Calculated properties

* trigonal SrAl2C2 (space group P-3m1, #164): HSEsol calculated minimum direct band gap 2.08 eV, ρ_calc 3.99 g/cc, signed distance to the hull of all other phases (positive above) 24 meV atom⁻¹
* monoclinic NaAgSc2O4 (space group P2/m, #10): r2SCAN+rVV10 average electron effective mass 0.46 m₀
* orthorhombic MnFe5Al6 (space group Cmmm, #65): r²SCAN γ (most stable face and termination) 1.54 J/m2, work function Φ for the most stable facet and termination 4.59 eV, top-view Al coverage of the most stable facet 63 %
* tetragonal Li6Cu4Zn4BeSi5S20 (space group I-4, #82), Ni on the Cu site: the study of a defect (r2SCAN, against HSE06's band edges) ΔEf of the defect at midgap under optimal growth conditions for its formation 0.51 eV
* tetragonal Nb3Ir (space group P4/mmm, #123), (221) facet: r²SCAN γ_surf 2.3 J/m2
* rhombohedral SbB4As3O16 (space group R3, #146): r²SCAN ΔEf -1.7 eV/atom
* Ca3MoO6 (space group Ia-3): r2SCAN+U ΔEf -2.8 eV/atom
* tetragonal NaBa4Cu3S4F4 (space group P-42m, #111), (102) facet: r²SCAN γ_surf 0.5 J/m2
* trechmannite (AgAsS2): r2SCAN+rVV10 area-weighted mean surface energy from the Wulff construction 0.37 J/m2, percentage area of the main crystallographic form in the equilibrium habit 66 %, flatness of the minimum-surface-energy crystal shape 1.43, crystal elongation from the Wulff construction 1, Wadell sphericity of the Wulff polyhedron 0.89, nanoparticle formation energy (size 5 nm) -0.111 eV/atom
* orthorhombic SrHf4N6 (space group Cmcm, #63): HSE calculated band-gap energy 1.4 eV
* rhombohedral lanthanum aluminate (space group R-3c, #167), (01-18) facet: r²SCAN γ_surf 1.6 J/m2
* orthorhombic WMoC (space group Pca2_1, #29): r²SCAN ρ_calc 13.00 g/cc, signed distance to the hull of all other phases (positive above) 50 meV atom⁻¹, cohesive energy (E_coh) 7.15 eV/atom, N(EF) 0.48 per eV per atom
* rhombohedral SrCaTeSe (space group R3m, #160): an optimally tuned hybrid with spin-orbit coupling calculated band-gap energy 2.9 eV
* GeTe (space group R-3m), dilute Sb solute: r²SCAN solution energy of Sb on the Te site 0.23 eV, E_sol(Sb_Te) at the solubility limit 0.41 eV, volume change per Sb atom substituting for Te -12.2 Å^3
* luzonite-type In0.75Ga0.25As (space group P-43m, #215): HSE ΔEf -0.4 eV/atom
* ZnPt3O6 (space group Cmmm): r²SCAN bulk modulus B0 221 GPa
* rhombohedral Cs6SnO (space group R3m, #160), (0001) facet: r2SCAN+rVV10 γ_surf 0.1 J/m2
* YCu2ScTeSe3 (space group Pm): HSE ΔEf -1.3 eV/atom
* monoclinic osmium digermanide (OsGe2) (space group C2/m, #12), (10-1) facet: r2SCAN+rVV10 workfunction 4.8 eV
* tetragonal BaHfN2 (space group P4/nmm, #129): GGA-PBEsol bulk modulus B0 114 GPa
* Lu3BiS6 (space group C2/m): r2SCAN+rVV10 bulk modulus B0 37 GPa
* orthorhombic Pd13Tl2 (space group Fmmm, #69), (001) facet: r²SCAN (remark: on (001), next to Pd) r2SCAN activation energy for H2O dissociation from the gas phase 0.48 eV, kinetic barrier to dissociation of surface-bound H2O with the r2SCAN meta-GGA 0.88 eV, energy of the H2O dissociation transition state with the r2SCAN functional 0.48 eV, final-state energy for H2O dissociation onto adjacent sites (r2SCAN) -0.18 eV
* tetragonal BiNb6O10(AsO4)5 (space group P-4, #81): HSE calculated Eg (with SOC) 2.97 eV
* tetragonal BiInO4 (space group P-42_1m, #113): r²SCAN mean atomic volume 13 Å^3/atom